r2SCAN run on amorphous InGaZnO4 cooled from the melt at 3 K/ps, Ga atom (bonded to 4 O; 3.66 Å from the defect) at an O vacancy holding one H (charge -1; as H on metal; the missing O was bonded to 2 Ga and 1 Zn; nearest metals Ga at 1.6 Å, Zn at 1.7 Å, Ga at 2.1 Å, Ga at 3.1 Å and Zn at 3.5 Å) (remark: not checked against measurements; a learned potential made the glass; it may ionize in a larger cell; metals trap two of the electrons, and in HSE06 such forms are almost never as stable as charge +1; without the cell's charged background, about 0.2 eV higher per unit of positive charge; with the core hole its sign may differ) finished: Ga 1s binding energy shift in the initial-state approximation, relative to the Ga mean in the pristine film = -0.01 eV, initial-state Ga 1s core-level shift (CLS) from the same atom's binding energy in the pristine structure = 0.06 eV
rev-vdW-DF2 run on RuO(dmpd) adsorbed on Ru(0001), dmpd: 2,4-dimethylpentadienyl (remark: this method missed its lab check) finished: energy of formation from Ru(s), CH4(g), H2O(g) and H2(g) = 5.21 eV
optB88-vdW//rev-vdW-DF2 run on the reaction Cu(dmap)2* → Cu(dmap)* + dmap* on Cu(111), dmap: 1-dimethylamino-2-propoxide (remark: the same calculation in rev-vdW-DF2 missed its lab check; the saddle has no imaginary mode on a rigid slab) finished: forward activation barrier from the adsorbed reactant = 0.27 eV, transition-state energy relative to the gas-phase reactant = -2.24 eV
PBE0-D3(BJ) run on gas-phase reaction HfF4(PMe3) → HfF4 + PMe3 finished: r(Hf-P), leaving ligand, reactant geometry = 2.837 angstrom, Σ(Wiberg-Mayer bond orders) to the leaving ligand = 0.38, relaxed force constant of the dissociating bond = 67 N/m, total Bader charge of the departing ligand in the reactant complex = 0.15 e, electronic dissociation energy to unrelaxed fragments = 128 kJ mol⁻¹